Simulation summary

Fe3RhGe4 (space group No. 146) / r2SCAN meta-GGA / elastic shear modulus 67 GPa / Young's modulus (Y) 171 GPa